DFT results

- MgTiO3 (#221): DFT-r2SCAN calculated bandgap 2.49 eV; vs observed: MgTiO3 (R-3): band gap = 3.7 eV (298 K)